Simulation summary

At the r2SCAN+rVV10 on rescaled r2SCAN geometries level, an interstitial iodine atom (I_i) in Ir (Fm-3m, #225) (P_HI = P_H2 = 1 bar, solid solution only, compounds not considered) (remark: not checked against measurements; the small cell strains the interstitial, raising its energy) shows a base-10 logarithm of the solid solubility of iodine at 100 °C in atoms per matrix atom of -179.6, a base-10 logarithm of the solid solubility of iodine at 400 °C in atoms per matrix atom of -102.3 and a base-10 logarithm of the solid solubility of iodine at 800 °C in atoms per matrix atom of -66.3.
According to PBEsol on rescaled r2SCAN geometries, the bound vacancy–iodine pair in Cu (Fm-3m, #225) (equilibrium vacancies, 1 bar I2, compound formation excluded) (remark: not checked against measurements) has a base-10 logarithm of the solid solubility of iodine at 100 °C in atoms per matrix atom of -38.7, a base-10 logarithm of the solid solubility of iodine at 400 °C in atoms per matrix atom of -23.5 and a base-10 logarithm of the solid solubility of iodine at 800 °C in atoms per matrix atom of -16.4.
According to r2SCAN+rVV10 on rescaled r2SCAN geometries, an interstitial iodine atom (I_i) in TiN (Fm-3m, #225) (I on the N site with the host atom pushed off it, p(HI) = p(H2) = 1 bar, assuming no compound formation) (remark: not checked against measurements; the small cell strains the interstitial, raising its energy) has a base-10 logarithm of the solid solubility of iodine at 100 °C in atoms per matrix atom of -208.3, a base-10 logarithm of the solid solubility of iodine at 400 °C in atoms per matrix atom of -117.8 and a base-10 logarithm of the solid solubility of iodine at 800 °C in atoms per matrix atom of -75.7.
According to r²SCAN, an interstitial iodine atom (I_i) in Al3Sc (Pm-3m, #221) (I_Al plus the kicked-out Al atom, p_I2 = 1 bar, competing compounds not considered) (remark: not checked against measurements; the small cell strains the interstitial, raising its energy) has a base-10 logarithm of the solid solubility of iodine at 100 °C in atoms per matrix atom of -79.7, a base-10 logarithm of the solid solubility of iodine at 400 °C in atoms per matrix atom of -46.1 and a base-10 logarithm of the solid solubility of iodine at 800 °C in atoms per matrix atom of -30.5.
According to RPBE on rescaled r2SCAN geometries, an interstitial iodine atom (I_i) in CuAl2 (I4/mcm, #140) (P_HI = P_H2 = 1 bar, solid solution only, compounds not considered) (remark: not checked against measurements; the small cell strains the interstitial, raising its energy) has a base-10 logarithm of the solid solubility of iodine at 100 °C in atoms per matrix atom of -59.7, a base-10 logarithm of the solid solubility of iodine at 400 °C in atoms per matrix atom of -35.2 and a base-10 logarithm of the solid solubility of iodine at 800 °C in atoms per matrix atom of -23.7.
According to RPBE on rescaled r2SCAN geometries, the bound vacancy–iodine pair in Rh (Fm-3m, #225) (equilibrium vacancies, 1 bar I2, compound formation excluded) (remark: not checked against measurements) has a base-10 logarithm of the solid solubility of iodine at 100 °C in atoms per matrix atom of -40.5, a base-10 logarithm of the solid solubility of iodine at 400 °C in atoms per matrix atom of -24.5 and a base-10 logarithm of the solid solubility of iodine at 800 °C in atoms per matrix atom of -17.0.
At the r2SCAN+rVV10 on rescaled r2SCAN geometries level, the bound vacancy–iodine pair in W (Im-3m, #229) (equilibrium vacancies, 1 bar I2, compound formation excluded) (remark: not checked against measurements) shows a base-10 logarithm of the solid solubility of iodine at 100 °C in atoms per matrix atom of -72.9, a base-10 logarithm of the solid solubility of iodine at 400 °C in atoms per matrix atom of -42.6 and a base-10 logarithm of the solid solubility of iodine at 800 °C in atoms per matrix atom of -28.4.